Computed values

DFT (PBEsol) gives As$_2$O$_2$Te (space group I4/mmm) an E$_f$ of -0.47 eV atom⁻¹. hybrid DFT (HSE06) gives BaAu (space group R-3m) an E$_f$ of -0.62 eV atom⁻¹. AM05 gives BaCaPCl (space group R3m) an E$_f$ of -1.78 eV atom⁻¹. DFT (PBEsol) predicts that Sc$_2$TiB$_6$ (space group P6/mmm) has an E$_f$ of -0.96 eV atom⁻¹.